DFT results

At the DFT-HSE06 level, Ge on S's site in Zn4SeS3 in P-43m (an ordered alloy) shows an E_ZPL (hole capture, initial charge -1) of 1.88 eV, an E_rel (h⁺ capture at q = -1) of 0.47 eV, a ⟨ħω⟩ (h⁺ capture, initial q = -1) of 23 meV, a lower limit of the Huang-Rhys parameter for hole capture at q = -1 of 20.8, a classical barrier ΔE_b for non-radiative hole capture in the -1 charge state of 1.04 eV and a peak emission energy E_em for hole capture at charge -1 (if radiative) of 1.40 eV. According to r²SCAN with HSE06 band edges, niobium replacing aluminum in ordered AlSb₀.₁₂₅As₀.₈₇₅ in F4̄3m (ordered-alloy host, Wyckoff position 16e, coordinated by 4 As atoms (mean bond length 2.48 Å)) has a ZPL (e⁻ capture at q = +1) of 1.17 eV, a Franck–Condon shift for electron capture at charge +1 of 0.13 eV, an average phonon energy for electron capture in charge state +1 of 38 meV, a lower bound on the Huang–Rhys factor S for electron capture in charge state +1 of 3.4, a classical electron capture barrier for charge state +1 of 2.05 eV and an emission linewidth at 300 K for electron capture by the +1 charge state of 0.21 eV. At the r²SCAN+rVV10 with HSE06 band edges level, platinum replacing germanium in ordered GeSe₀.₇₅S₀.₂₅ in P1̄ (ordered alloy, Wyckoff position 2i with 1 S and 2 Se neighbors at an average distance of 2.53 Å) shows an E_ZPL (hole capture, initial charge -1) of 0.78 eV and an E_rel (h⁺ capture at q = -1) of 0.41 eV. According to r²SCAN+rVV10 with HSE06 band edges, boron replacing tellurium in alpha-bismuth(III) telluride (site 6c, coordination 3 Bi + 2 Te, d_mean = 3.36 Å) (remark: this method missed its lab check on levels) has a ZPL (e⁻ capture at q = +4) of 0.45 eV. According to DFT-HSE06, gold replacing titanium in rhombohedral barium titanium oxide has an E_ZPL (hole capture, initial charge -2) of 2.24 eV, an E_rel (h⁺ capture at q = -2) of 1.06 eV, a ⟨ħω⟩ (h⁺ capture, initial q = -2) of 72 meV, a lower limit of the Huang-Rhys parameter for hole capture at q = -2 of 14.8, a classical barrier ΔE_b for non-radiative hole capture in the -2 charge state of 0.33 eV and a peak emission energy E_em for hole capture at charge -2 (if radiative) of 1.18 eV. At the DFT-HSE06 level, silicon replacing selenium in ordered Mg₀.₂₅Zn₀.₇₅Se in P4̄3m (ordered alloy) shows an E_ZPL (hole capture, initial charge -1) of 1.48 eV, an E_rel (h⁺ capture at q = -1) of 0.57 eV, a ⟨ħω⟩ (h⁺ capture, initial q = -1) of 23 meV, a classical barrier ΔE_b for non-radiative hole capture in the -1 charge state of 0.36 eV, a peak emission energy E_em for hole capture at charge -1 (if radiative) of 0.91 eV and an emission bandwidth at 300 K for hole capture by a center of charge -1 of 0.42 eV. At the DD-RSH-CAM level, calcium replacing zirconium in zircon (ZrSiO₄) (remark: a charge may not be stable) shows a ZPL (e⁻ capture at q = -1) of 6.02 eV, a Franck–Condon shift for electron capture at charge -1 of 1.50 eV, an average phonon energy for electron capture in charge state -1 of 81 meV, a lower bound on the Huang–Rhys factor S for electron capture in charge state -1 of 18.4, a classical electron capture barrier for charge state -1 of 3.43 eV and an E_em (radiative e⁻ capture, initial charge -1) of 4.53 eV. At the DD-RSH-CAM level, tungsten replacing aluminum in ordered In₀.₅Al₀.₅P in P4̄m2 shows an E_ZPL (hole capture, initial charge 0) of 1.38 eV, an E_rel (h⁺ capture at q = 0) of 0.11 eV, a peak emission energy E_em for hole capture at charge 0 (if radiative) of 1.26 eV and an emission bandwidth at 300 K for hole capture by a center of charge 0 of 0.18 eV. At the DFT-HSE06 level, antimony replacing zinc in ordered Mg₀.₁₂₅Zn₀.₈₇₅Se in F4̄3m (alloy with ordered site occupancy, 4b crystallographic site with 4 adjacent selenium atoms, 2.47 Å away on average) shows an E_ZPL (hole capture, initial charge 0) of 1.97 eV, an E_rel (h⁺ capture at q = 0) of 0.59 eV, a ⟨ħω⟩ (h⁺ capture, initial q = 0) of 14 meV, a lower limit of the Huang-Rhys parameter for hole capture at q = 0 of 40.7, a classical barrier ΔE_b for non-radiative hole capture in the 0 charge state of 0.81 eV and a peak emission energy E_em for hole capture at charge 0 (if radiative) of 1.38 eV. At the DFT-HSE06 level, cerium replacing gallium in gallium(III) phosphide (remark: not checked against measurements) shows a ZPL (e⁻ capture at q = +1) of 1.97 eV, a Franck–Condon shift for electron capture at charge +1 of 0.40 eV, an average phonon energy for electron capture in charge state +1 of 23 meV, a classical electron capture barrier for charge state +1 of 1.55 eV, an E_em (radiative e⁻ capture, initial charge +1) of 1.57 eV and an emission linewidth at 300 K for electron capture by the +1 charge state of 0.35 eV. According to DFT-HSE06, bismuth replacing gallium in ordered Ga₀.₂₅Al₀.₇₅P in P4̄3m (ordered alloy) has an E_ZPL (hole capture, initial charge 0) of 1.19 eV, an E_rel (h⁺ capture at q = 0) of 0.15 eV, a ⟨ħω⟩ (h⁺ capture, initial q = 0) of 43 meV, a lower limit of the Huang-Rhys parameter for hole capture at q = 0 of 3.5, a classical barrier ΔE_b for non-radiative hole capture in the 0 charge state of 1.79 eV and a peak emission energy E_em for hole capture at charge 0 (if radiative) of 1.04 eV. According to r²SCAN with HSE06 band edges, carbon replacing aluminum in ordered In₀.₂₅Al₀.₇₅P in P4̄3m (ordered alloy) (remark: this method missed its lab check on levels) has an E_ZPL (hole capture, initial charge 0) of 1.48 eV, an E_rel (h⁺ capture at q = 0) of 0.74 eV, a ⟨ħω⟩ (h⁺ capture, initial q = 0) of 19 meV, a lower limit of the Huang-Rhys parameter for hole capture at q = 0 of 39.6, a classical barrier ΔE_b for non-radiative hole capture in the 0 charge state of 0.18 eV and an emission bandwidth at 300 K for hole capture by a center of charge 0 of 0.47 eV. According to DFT-HSE06, rhenium replacing aluminum in rhombohedral perovskite lanthanum aluminum oxide has a ZPL (e⁻ capture at q = +2) of 3.15 eV, a Franck–Condon shift for electron capture at charge +2 of 0.99 eV, an average phonon energy for electron capture in charge state +2 of 91 meV, a lower bound on the Huang–Rhys factor S for electron capture in charge state +2 of 10.9, a classical electron capture barrier for charge state +2 of 1.17 eV and an E_em (radiative e⁻ capture, initial charge +2) of 2.15 eV. According to r²SCAN+rVV10 with HSE06 band edges, barium replacing molybdenum in 2H-molybdenum(IV) selenide has an E_ZPL (hole capture, initial charge -2) of 0.88 eV, an E_rel (h⁺ capture at q = -2) of 0.03 eV and an emission bandwidth at 300 K for hole capture by a center of charge -2 of 0.09 eV. At the r²SCAN+rVV10 with HSE06 band edges level, zirconium replacing aluminum in ordered Ga₀.₅Al₀.₅Sb in P4̄m2 (ordered alloy) (remark: this method missed its lab check on levels) shows an E_ZPL (hole capture, initial charge 0) of 0.66 eV, an E_rel (h⁺ capture at q = 0) of 0.06 eV and an emission bandwidth at 300 K for hole capture by a center of charge 0 of 0.13 eV. According to r²SCAN+rVV10 with HSE06 band edges, silver replacing aluminum in ordered AlSb₀.₅As₀.₅ in P4̄m2 (ordered alloy) (remark: a charge may not be stable) has an E_ZPL (hole capture, initial charge -2) of 1.09 eV, an E_rel (h⁺ capture at q = -2) of 0.12 eV, a ⟨ħω⟩ (h⁺ capture, initial q = -2) of 35 meV, a lower limit of the Huang-Rhys parameter for hole capture at q = -2 of 3.4, a classical barrier ΔE_b for non-radiative hole capture in the -2 charge state of 1.93 eV and an emission bandwidth at 300 K for hole capture by a center of charge -2 of 0.20 eV. At the DD-RSH-CAM level, silver replacing gallium in ordered Ga₀.₁₂₅Al₀.₈₇₅N in Cm (ordered alloy) shows a ZPL (e⁻ capture at q = -1) of 3.04 eV, a Franck–Condon shift for electron capture at charge -1 of 0.64 eV, an average phonon energy for electron capture in charge state -1 of 77 meV, a lower bound on the Huang–Rhys factor S for electron capture in charge state -1 of 8.4, a classical electron capture barrier for charge state -1 of 2.23 eV and an E_em (radiative e⁻ capture, initial charge -1) of 2.40 eV. At the DFT-HSE06 level, Rh on Pb's site in Pb2ZrTiO6 in R3m (on the 3a site with 9 O neighbours at a mean 2.77 Å) shows a ZPL (e⁻ capture at q = 0) of 2.05 eV, a Franck–Condon shift for electron capture at charge 0 of 0.68 eV, an average phonon energy for electron capture in charge state 0 of 48 meV, a classical electron capture barrier for charge state 0 of 0.70 eV, an E_em (radiative e⁻ capture, initial charge 0) of 1.37 eV and an emission linewidth at 300 K for electron capture by the 0 charge state of 0.50 eV. At the r²SCAN with HSE06 band edges level, boron in an interstitial position in ordered In₀.₂₅Al₀.₇₅As in P4̄3m (ordered alloy) (remark: a lower state may be missing; a charge may not be stable) shows an E_ZPL (hole capture, initial charge 0) of 1.43 eV, an E_rel (h⁺ capture at q = 0) of 0.15 eV, a ⟨ħω⟩ (h⁺ capture, initial q = 0) of 41 meV, a lower limit of the Huang-Rhys parameter for hole capture at q = 0 of 3.7, a classical barrier ΔE_b for non-radiative hole capture in the 0 charge state of 2.72 eV and an emission bandwidth at 300 K for hole capture by a center of charge 0 of 0.23 eV. At the DFT-HSE06 level, bismuth replacing boron in zinc-blende boron monophosphide in F4̄3m shows a ZPL (e⁻ capture at q = +2) of 1.13 eV, a Franck–Condon shift for electron capture at charge +2 of 0.10 eV, an average phonon energy for electron capture in charge state +2 of 63 meV, a lower bound on the Huang–Rhys factor S for electron capture in charge state +2 of 1.5, a classical electron capture barrier for charge state +2 of 2.83 eV and an E_em (radiative e⁻ capture, initial charge +2) of 1.04 eV. At the DFT-HSE06 level, chromium in an interstitial position in ordered Mg₀.₇₅Cd₀.₂₅Te in P4̄3m (ordered alloy) (remark: a lower state may be missing; this method missed its lab check on levels) shows a ZPL (e⁻ capture at q = +2) of 2.40 eV, a Franck–Condon shift for electron capture at charge +2 of 0.29 eV, an average phonon energy for electron capture in charge state +2 of 21 meV, a lower bound on the Huang–Rhys factor S for electron capture in charge state +2 of 13.8, a classical electron capture barrier for charge state +2 of 3.88 eV and an E_em (radiative e⁻ capture, initial charge +2) of 2.11 eV. According to DD-RSH-CAM, interstitial Ag in CaF2 in Fm-3m (remark: a lower state may be missing; the carriers may be the host's own; a charge may not be stable; this method missed its lab check on levels) has a ZPL (e⁻ capture at q = +2) of 9.15 eV, a Franck–Condon shift for electron capture at charge +2 of 2.36 eV, an average phonon energy for electron capture in charge state +2 of 56 meV, a lower bound on the Huang–Rhys factor S for electron capture in charge state +2 of 42.6, a classical electron capture barrier for charge state +2 of 4.87 eV and an E_em (radiative e⁻ capture, initial charge +2) of 6.78 eV. At the DD-RSH-CAM level, nitrogen in an interstitial position in cubic zinc(II) sulfide (remark: a lower state may be missing; this method missed its lab check on levels) shows a ZPL (e⁻ capture at q = +1) of 2.52 eV, a Franck–Condon shift for electron capture at charge +1 of 0.82 eV, an average phonon energy for electron capture in charge state +1 of 70 meV, a classical electron capture barrier for charge state +1 of 0.87 eV, an E_em (radiative e⁻ capture, initial charge +1) of 1.69 eV and an emission linewidth at 300 K for electron capture by the +1 charge state of 0.60 eV. According to DFT-HSE06, tungsten in an interstitial position in cristobalite-like germanium(IV) selenide in I4̄2d (remark: a lower state may be missing; this method missed its lab check on levels) has a ZPL (e⁻ capture at q = +2) of 1.28 eV, a Franck–Condon shift for electron capture at charge +2 of 0.21 eV, an average phonon energy for electron capture in charge state +2 of 19 meV, a lower bound on the Huang–Rhys factor S for electron capture in charge state +2 of 10.9, a classical electron capture barrier for charge state +2 of 1.40 eV and an E_em (radiative e⁻ capture, initial charge +2) of 1.08 eV.